Calculated properties

With r²SCAN+rVV10, we obtain for the CdCN2 (100) surface (I-42d) a surface energy per unit area of 0.56 J/m2.
Calculations on the Ta16TlLi15O48 (01-1) surface (P-1) with r²SCAN (remark: perhaps lowered by a distortion) yield a surface energy per unit area of 0.73 J/m2.
Calculations on the Ga12ZnSc4 (111) surface (Im-3m) with r²SCAN yield a surface energy per unit area of 0.72 J/m2.
With r²SCAN, we obtain for the Be2PtRh (210) surface (Fm-3m) a surface energy per unit area of 2.62 J/m2.
With r²SCAN, we obtain for the Zr3SiN2 (20-21) surface (P6_3/mmc) a surface energy per unit area of 1.73 J/m2.
With r²SCAN, we obtain for the NiZr4O28P7 (010) surface (P1) (remark: may be polar) a surface energy per unit area of 0.80 J/m2.
With r²SCAN, we obtain for the Al6MnSi2 (10-11) surface (P-62m) a surface energy per unit area of 1.10 J/m2.
Calculations on the ZnCd3S4 (102) surface (I-42m) with r²SCAN+rVV10 yield a surface energy per unit area of 0.60 J/m2.
Calculations on the MgLi2SiSe4 (230) surface (Pmn2_1) with r²SCAN yield a surface energy per unit area of 0.32 J/m2.
With r²SCAN+D4, we obtain for the HfTe3 (10-3) surface (P2_1/m) a surface energy per unit area of 0.24 J/m2.
With r²SCAN+U, we obtain for the (110) surface of Ni5ZrO4(BO3)2 (Pnma) (remark: may be polar) a surface energy per unit area of 1.29 J/m2.
Calculations on the Fe2Sr2O5 (110) surface (Fmmm) with r²SCAN yield a surface energy per unit area of 1.03 J/m2.
Calculations on the Al9Ni2Rb (0001) surface (P6/mmm) (without spin polarization) with r²SCAN yield a surface energy per unit area of 1.09 J/m2.
With r²SCAN+rVV10, we obtain for the Cd2MgTe3 (100) surface (I-4m2) a surface energy per unit area of 0.41 J/m2.
With r²SCAN, we obtain for the Cr4Al3Mg4AsS16 (10-1) surface (P2/m) a surface energy per unit area of 0.91 J/m2.
With GGA-PBEsol, we obtain for the (201) surface of Ta3B2 (P4/mbm) a surface energy per unit area of 3.37 J/m2.
With r²SCAN, we obtain for the (01-12) surface of Y7Pd8PtBi8 (R3m) a surface energy per unit area of 0.90 J/m2.
Calculations on the MnSi2 (102) surface (P4/mmm) with r²SCAN yield a surface energy per unit area of 1.80 J/m2.
With r²SCAN, we obtain for the ZnCu2SiTe4 (101) surface (I-4) a surface energy per unit area of 0.39 J/m2.
With r²SCAN, we obtain for the (100) surface of ErAlO3 (Pnma) a surface energy per unit area of 1.76 J/m2.
Calculations on the (116) surface of Ti4Ga2AlGe5 (I-4m2) with GGA-PBEsol yield a surface energy per unit area of 1.54 J/m2.
With r²SCAN+rVV10, we obtain for the 1T-PtSe2 (0001) surface (P-3m1) a surface energy per unit area of 0.20 J/m2.
With r²SCAN, we obtain for the HgTi2N (10-10) surface (P6_3/mmc) a surface energy per unit area of 1.66 J/m2.
With r²SCAN, we obtain for the (1-10) surface of Hf3Ni7 (P-1) (no spin) a surface energy per unit area of 2.37 J/m2.